1. c-CH2CH2CH2CHCHCH/Rh(111): rev-vdW-DF2 shortest bond from adsorbate C to surface Rh 2.13 Å, shortest bond from adsorbate H to surface Rh 2.01 Å, longest C-C bond length within the adsorbate 1.52 Å